DFT results

At the r2SCAN+rVV10 level, the etch step *Zn + *OH + HF(g) + HF(g) → *Zn-F + HF(g) + H2O(g) (HF turning OH into H2O, with a second HF as the proton's relay) on hydroxylated wurtzite ZnO(0001) slab with 5.6 bridging OH per square nanometre (cell area 1.08 nm²) (remark: the polar slab has an unscreened field; the saddle covers only a later part of the step; so low a frequency is only rough) shows a lower-bound value of the transition structure's imaginary frequency of 48 cm^-1.
At the r2SCAN level, cleavage on the (100) plane of Pt3Ti (space group Pm-3m) (L12 structure, cut between atomic planes 1.96 Å apart, with Pt and Ti outermost on one side and Pt on the other) shows a traction at a rigid opening displacement of 0.15 Å of 17.9 GPa, a traction at a rigid opening displacement of 0.3 Å of 28.5 GPa, a traction at a rigid opening displacement of 0.45 Å of 33.6 GPa, a traction at a rigid opening displacement of 0.6 Å of 34.8 GPa, a traction at a rigid opening displacement of 0.8 Å of 32.6 GPa and a traction at a rigid opening displacement of 1.05 Å of 26.7 GPa.
At the r2SCAN level, an additional C atom in a-Mo2C (one cell, most favorable site, Mo–2.12/2.13/2.17/2.19/2.26/2.34 Å) (remark: a most stable site has a host atom moved to another place, and a lower one may have been missed; a learned potential made the glass) shows an atoms-in-molecules (AIM) net charge on the C atom of -1.35 e, an est. partial vol. of C of 2.9 Å³ and a maximum host-atom displacement d_max (found for carbon) of 2.43 Å.
At the r2SCAN+rVV10 on rev-vdW-DF2 geometries level, an ordered monolayer of the carboxylic acid C5H10O2 (R-COOH → RCOO* + ½ H2, R = butyl) on clean Ni(111) (1-molecule cell, 4.81 molecules/nm²) (remark: not checked against measurements; uncertain by about 0.2 μB) shows a coating-induced spin moment change of the ferromagnetic slab of 0.0 μB per molecule.
At the HSE06-D3(BJ)//r2SCAN+rVV10 level, the etch step (*Cl)2(*O)2(*OH)InCl → the surface without it + InCl3(g) (InCl3 leaving; once the site has reacted with 3 HCl) on bare bixbyite In2O3(111) (1.78 nm² cell) shows a theoretical thin-slab bandgap (before the etch step, surface states included) of 2.30 eV, a HOMO level of the slab before the etch step (E_vac = 0) of -7.58 eV and a lowest unoccupied orbital energy of the initial slab on the absolute vacuum scale of -5.28 eV.
According to PBEsol on HSE06 geometries, C on O's site next to C on O's site in alpha-Al2O3 (space group R-3c) (charge 0, spin 1, about C1 symmetry) (remark: such values missed their lab check; not corrected for spin contamination; values under 150 MHz may be the supercell's) has an axial ZFS DSS from the spin-spin interaction alone of 7254 MHz and a magnitude of the transverse zero-field splitting from dipolar spin-spin coupling alone of 48 MHz.
According to PBE0-D3(BJ)/SMD//B3LYP-D4, the aqueous cleavage of the W-N bond of WO2(OH)-NHWO2OH (a cluster model of the oxidised surface of a nitride of W) by acid hydrolysis with H3O⁺ (3 further explicit waters, etchant at 1 mol/L, hydrolysis) (remark: this method missed its lab check; includes the metal's uptake of water; the metal may hold too few waters; forms with a further bridge, which can be much lower, were left out) has a Gibbs energy change ΔG for forming the prereaction complex from the separated reactants at 25 °C of -21.0 kJ/mol, an activation free energy ΔG‡ for breaking the W-N bond at 25 °C (referenced to infinitely separated reactants) of 16.4 kJ/mol and a ΔGPC relative to isolated reactants (T = 25 °C) of -71.7 kJ/mol.
At the PBEsol level, a freestanding 1.47-nm-diameter nanowire oriented along the [111] direction of CoAl (cobalt monoaluminide) (space group Pm-3m, no. 221) (wire stoichiometry Al37Co37, 74 atoms in the 1D unit cell) shows a fraction of bulk bonds broken in the ideal cut (bond cutoff 2.93 Å) of 16 % and a fraction of undercoordinated atoms in the ideal bulk-cut structure of 49 %.